| Formula | Space group | System | Theory | Remark | Result |
|---|---|---|---|---|---|
| KH2N | P2_12_12, #18 | - | DFT-r2SCAN | - | computed minimum vertical band gap 2.966 eV |
| Sr2CdTeO6 | C2/m, #12 | - | DFT-r2SCAN | - | unit cell dimension a 9.961 angstrom; unit-cell parameter b 5.755 angstrom; length of lattice vector c 5.857 angstrom |
| MoCo2Al | Fm-3m, #225 | (110)-oriented surface, film 6.2 angstroms in thickness | EAM (force field) | - | γ_surf 1.62 J/m² |
| Pt2AuGa2 | P4/mbm, #127 | - | MS-B86bl | - | average DOS within approximately ±0.2 eV of the Fermi level 0.236 states/eV per atom |
| Zr2Co2Al | P4/mbm | (100) surface, 3.4 Å film | r2SCAN+rVV10 | - | average DOS within approximately ±0.2 eV of the Fermi level 0.628 states/eV per atom |
| KRbLiHgF6 | F-43m, #216 | - | DFT-PBEsol | doubtful | Poisson's ratio (Voigt–Reuss–Hill average) 0.349; transverse sound velocity v_t of the polycrystalline aggregate 1.728 km s⁻¹; Debye temperature (elastic) 235.5 K |
| PdNi2Zn3 | - | (110) thin film, approx. thickness 8 Å, Mn instead of the outermost Ni | DFT-r2SCAN | - | spin polarization P close to the Fermi level -15.19 %; maximum local spin moment 4.098 μB |
| CdGe2O5 | P-1, #2 | - | DFT-HSE06 | - | computed band gap E_g 3.60 eV |